Computed values

With r²SCAN ΔSCF on r²SCAN+rVV10 geometries, we obtain for a surface Ni atom (bonded to 5 Si, and to Ga of the adsorbate; 0.1 Å below the adsorbate-free surface's top heavy atom) beside intact adsorbed GaMe3 on NiSi(010) (clean surface, Pnma indexing, b = shortest axis) (adsorbed at a surface density of 0.89 × 10¹⁴ per cm²) (remark: its lab check passed, but had no case like this; the thin slab distorts; the surface is metastable, as it has a lower form; at best metastable, as a reacted form is lower) a Ni 2p3/2 binding energy shift relative to the substrate peak of -0.59 eV, an initial-state Ni 2p3/2 chemical shift referenced to the substrate signal of -0.57 eV and a final-state contribution to the Ni 2p3/2 core-level shift relative to the substrate peak of -0.02 eV.